We ran r2SCAN+D3(BJ) on a neutral Sn vacancy (site 3 of 4) in Sn4S7Se (Pm) (24-atom cell, from the pure elements) and found that its energy of formation is 4.62 eV.